Computed values

Compound & Case & Theory & Remark & A$_{iso}$(¹⁷⁷Hf) [MHz] & Dipolar ¹⁷⁷Hf hyperfine coupling constant T (A∥ = a$_{iso}$ + 2T) [MHz] \\
\hline
ferroelectric orthorhombic HfO$_{2}$ & $\mathrm{V_{Hf}}$ defect, charge -3, spin 1/2, about C1 symmetry, nucleus: Hf with 7 O at 2.00 to 2.31 Å, 4.15 Å from the atom with the most spin & r²SCAN on HSE06 geometries & this charge is never the stable one; the electron may be partly the host's own; the isotropic part lacks core polarization & 17.8 & 3.40 \\